Computed values

Compound & System & Theory & Remark & log10 of net reaction events per site per second at 150 °C, disregarding competing reactions & log10 of net reaction events per site per second at 250 °C, disregarding competing reactions & log10 of net reaction events per site per second at 350 °C, disregarding competing reactions \\
\hline
OH-terminated amorphous HfO2 (6.7 OH nm⁻²) & reaction [C6H5N]H* + Y(MeCp)3 → [C6H5N]Y(MeCp)2* + MeCpH (Y(MeCp)3 = tris(methylcyclopentadienyl)yttrium) at a full inhibitor layer of aniline (bound by aniline + OH* → C6H6N* + H2O; 4.2 per nm²), 1.19 nm² supercell, gas pressure 10 Pa & transition-state theory on HSE06-D3(BJ)//r2SCAN+rVV10 & not checked against measurements; from a constrained structure, not a true saddle; one patch of a glass that a learned potential made; the final products' energy is unknown; with estimated vibrations & -40.2 & -33.1 & -28.3 \\
bare Cu(111) surface & reaction Ru(EtCp)2 → C14H17Ru* + H* (by C-H scission; Ru(EtCp)2 = bis(ethylcyclopentadienyl)ruthenium) at a full inhibitor layer of 1,2,4-triazole (bound by triazole → C2H2N3* + ½ H2; 5.4 per nm²), less one molecule per cell,, 1.48 nm² supercell, gas pressure 10 Pa & transition-state theory on optB88-vdW//r2SCAN+rVV10 & not checked against measurements; an unconfirmed saddle; assumes that the H is carried off; the inhibitors move aside, over an unknown barrier; with estimated vibrations & -15.3 & -12.5 & -10.5 \\